DFT results

DFT-PBEsol run on Cs4IrS3O in P1 (remark: not the ground state) finished: average distance from S to the nearest atom = 2.313 Å
DFT-HSE06 run on BaS2O in Aea2 finished: average distance from S to the nearest atom = 1.709 Å
DFT-r2SCAN run on Sn2Ge8Se5STe4 in Amm2 finished: average distance from S to the nearest atom = 2.398 Å
DFT-PBEsol run on BeHg3Te2S2 in Cmm2 finished: average distance from S to the nearest atom = 2.096 Å